Q: What does r2SCAN+rVV10 give for the reaction Hf* + 4 F* + 3 CH3OH(g) → Hf vacancy + HfF(OCH3)3(g) + 3 HF(g) at a top Hf atom (originally bonded to 6 F) on HfF4(100) facet (1.52 nm² cell) (remark: this method missed its lab check on which materials etch)?
A: The overall reaction energy per atom removed is 4.96 eV.